Calculated properties

ordered Hf$_{0.5}$Zr$_{0.25}$Ti$_{0.25}$O$_2$ (space group Cm), +3% uniaxial strain along [001] | DFT-PBEsol | distance from Ti to its farthest first-shell neighbor 2.064 Å | average strain perpendicular to the loading direction -0.937 %
MgAgAsS$_3$ (space group Cc) | MACE-MPA-0 (machine-learned potential) | bulk modulus 35 GPa
ordered Ba$_{0.5}$Sr$_{0.5}$Hf$_{0.5}$Ti$_{0.5}$O$_3$ (space group Pmmm), +1% biaxial strain in the (100) plane | DFT-r2SCAN | volume 13.5 Å^3/atom
ordered In$_{0.25}$Ga$_{0.75}$Te$_{0.25}$Se$_{0.75}$ (space group P3m1), at 6 GPa | PBE+D3(BJ) (remark: without LO-TO splitting) | top zone-centre optical mode 319 cm^-1